formula, case, method, d(F–In) to the closest In atom [Å], d(F–In) for the 2nd–4th nearest In atoms [Å], shortest F–As distance around F (×6) [Å]
InAs (indium arsenide), "F_i, net charge -1 e", r2SCAN, 2.43, 2.45, 3.15